Calculated properties

Compound & Space group & Case & Method & Remark & Result \\
\hline
(110)-oriented Fr$_3$Bi surface & Fm-3m, no. 225 & 9.9 Å film & BEEF-vdW & doubtful & D(E) averaged from about 0.2 eV below to about 0.2 eV above E$_F$ 0.853 states/eV per atom \\
(001)-oriented Mg$_5$Rh$_4$Ga$_2$ surface & P-1, no. 2 & 7.5 Å film & v2-sregTM & - & D(E) averaged from about 0.2 eV below to about 0.2 eV above E$_F$ 0.435 states/eV per atom \\
(010)-oriented Fe$_2$CoNi$_3$ surface & Cmmm, no. 65 & 10.4 Å film & HSE & - & D(E) averaged from about 0.2 eV below to about 0.2 eV above E$_F$ 0.402 states/eV per atom; maximum local spin moment 3.428 μB \\
(110)-oriented MoRu$_2$Al surface & P4/mmm, no. 123 & 6.3 Å film & GGA-PBEsol & - & D(E) averaged from about 0.2 eV below to about 0.2 eV above E$_F$ 0.885 states/eV per atom \\